First-principles data

We ran HSE06 on Be2GeO4 in I-42d and found that its V/N is 8.6 A^3/atom.
We ran HSE06 on LiInTe2 in P3m1 and found that its calculated electronic band gap is 1.01 eV. When LiInTe2 (chalcopyrite, I-42d) is measured, the band gap is 1.46 eV.
When Li2Be(CN2)2 in Ccce, No. 68 is calculated with HSE06, the ion-clamped dielectric constant is 2.89, the lowest optical phonon frequency ω_opt(Γ) is 117 1/cm and the highest Γ-point phonon frequency including LO–TO splitting is 2312 1/cm.
We ran HSE06 on antiperovskite K3OBr and found that its calculated smallest direct band-gap energy E_g,dir is 2.16 eV.
We ran HSE06 on KAgPo in P4/nmm, No. 129 and found that its calculated smallest direct band-gap energy E_g,dir is 0.79 eV.
We ran r2SCAN on Sr2ThTe4 in Cmmm and found that its V/N is 42.0 A^3/atom.
When Lu2CoGa8 in P4/mmm, No. 123 is calculated with r2SCAN, the transport spin polarization (negative if minority spins dominate) is 0.0 %, the smallest principal plasma frequency is 3.52 eV, the plasma frequency maximized over polarization directions is 5.87 eV, the resistivity–MFP product is 14.2 10⁻¹⁶ Ω m², the ρλ product along the best axis is 11.5 10⁻¹⁶ Ω m² and the product of bulk resistivity and mean free path along the least favourable axis is 27.6 10⁻¹⁶ Ω m².
We ran r2SCAN on Li2WO4-IV in C2/c, No. 15 and found that its formation energy from the elements is -2.42 eV atom⁻¹. Measurements on Li2WO4 (hexagonal, R-3) find a formation enthalpy of -1603.7 kJ/mol (298 K).
We ran r2SCAN on Li2MgSnTe4 in I-42m, No. 121 and found that its V/N is 32.7 A^3/atom.
We ran strained cells' levels (r²SCAN, without spin-orbit coupling) on Cu2PdWTe4 in P-42m, No. 111 (temperature: 300, bands: hse06, carriers: electrons, doping: 19) and found that its deformation potential constant E_1 for electrons is 1.9 eV.
When BaZnB2O5 in C2, No. 5 is calculated with r²SCAN+rVV10, the D_calc is 4.36 g cm⁻³ and the E_coh is 6.06 eV atom⁻¹.
When K2(OH)Br in P21/m, No. 11 is calculated with r²SCAN+rVV10, the max. Brillouin FOM (n⁷p²/ρv) is 94.5 10⁻⁹ m² s/kg, the orientation-averaged dn/dp is 16.09 10⁻³ per GPa, the maximum stress-optic constant C is 4.4 per TPa and the largest longitudinal-mode acousto-optic figure of merit is 5.49 10⁻¹⁵ s³/kg.
We ran r²SCAN+rVV10 on La3Ac3B2N7 in Cm and found that its V/N is 16.5 A^3/atom.
We ran r²SCAN+rVV10 on Na2CdTe2 in Ibam, No. 72 and found that its formation energy from the elements is -0.86 eV atom⁻¹.
We ran r²SCAN, static, by perturbation theory on LuHO in F-43m, No. 216 and found that its powder-averaged static SHG coefficient is 3.47 pm/V and its maximum static SHG coefficient for parallel polarizations is 4.75 pm/V.
When Li8AlN in P3m1, No. 156 is calculated with r2SCAN, the formation energy from the elements is -0.30 eV atom⁻¹.
When Ac2SnTe4Se3 in Ama2 is calculated with r²SCAN+rVV10, the net magnetization is 0.00 μB/atom.
When GeTe in Pnma, No. 62 is calculated with r²SCAN+rVV10, the calculated Kane energy at the minimum direct band gap is 0.03 eV and the calculated offset of the absorption edge above E_g is 0.68 eV.
When ZnFe6O7 in P-6 is calculated with r²SCAN+U, the formation energy from the elements is -1.43 eV atom⁻¹.
We ran r2SCAN on Li8Sr2Cu3N5 in Cmmm and found that its V/N is 13.1 A^3/atom.
We ran r²SCAN with spin-orbit coupling, by independent particles and with the shift to HSE06's gap, at long wavelengths on Li11Ta3O9F4 in Cm, No. 8 (gap: HSE06, wavelength: 589, thickness: 500) and found that its independent-particle refractive index with SOC in the long-wavelength limit is 2.00 and its zero-frequency IPA birefringence including spin–orbit interaction is 0.315.
We ran DD-r²SCANH with spin-orbit coupling on KCu3Te2 in C2/m, No. 12 and found that its DD-r2SCANH minimum direct gap minus fundamental gap is 0.01 eV.
When A15 Ta3Sn is calculated with anisotropic Eliashberg theory in r²SCAN, the superconducting transition temperature from anisotropic Eliashberg theory with the r2SCAN functional is 19.6 K. In the lab, it shows a superconducting temperature of 6.4 K (A15).
When ScSbF6 in R-3, No. 148 is calculated with r2SCAN, the D_calc is 3.45 g cm⁻³ and the E_coh is 4.75 eV atom⁻¹.